Calculated properties

Hf0.5Zr0.5O2 with the monoclinic P21/c structure, K acceptors on 6.25% of the cation sublattice, O-site vacancies (4.69%) providing charge compensation (stress-free, one quasi-random Hf15Zr15K2O61 cell) was studied in PBEsol, where its ⟨ε^S⟩, static relative permittivity equals 18.9, its lowest principal static dielectric constant at constant strain equals 16.1, its intermediate principal static κ at fixed strain equals 20.1 and its maximum principal static dielectric constant, strain-clamped equals 20.4.
Within PBEsol (partly with r2SCAN force constants) + T-matrix and Boltzmann transport, Sr at the Ga position in β-gallia in C2/m (octahedral Ga site, charge -1, no free-carrier scattering, 1e20 defects/cm³) (remark: the same calculation in r2SCAN missed its lab check on dopants that give free carriers; the defect's scattering is probably a little low) is found to have a mode-averaged phonon-defect scattering rate at ν = 1.5 THz of 11 ns⁻¹, a mode-averaged phonon-defect scattering rate at ν = 2 THz of 110 ns⁻¹, a mode-averaged phonon-defect scattering rate at ν = 3 THz of 84 ns⁻¹, a mode-averaged phonon-defect scattering rate at ν = 4 THz of 83 ns⁻¹ and a mode-averaged phonon-defect scattering rate at ν = 6 THz of 71 ns⁻¹.
SF6 on an unpassivated rutile SnO2(110) surface (coverage 0.78 per nm², intact) was studied in r2SCAN+rVV10, where its net Bader charge of the adsorbate equals -0.01 e and its vacuum-level change caused by the adsorbate equals -0.48 eV.
Within r2SCAN, vanadium at the B position in zincblende boron nitride (net spin 1 μB at charge +1 and 2 μB at charge 0) (remark: such values missed their lab check) is found to have a Franck–Condon energy E_FC in final charge state +1, from the ground-state geometry of initial charge state 0 of 0.48 eV, a mean number of phonons emitted (Huang–Rhys factor) on relaxing in charge state +1 from the charge 0 geometry of 4.1, a ħΩ (charge +1, +1/0 configuration coordinate) of 104 meV, a Franck–Condon energy E_FC in final charge state 0, from the ground-state geometry of initial charge state +1 of 0.51 eV, a mean number of phonons emitted (Huang–Rhys factor) on relaxing in charge state 0 from the charge +1 geometry of 4.2 and a ħΩ (charge 0, +1/0 configuration coordinate) of 108 meV.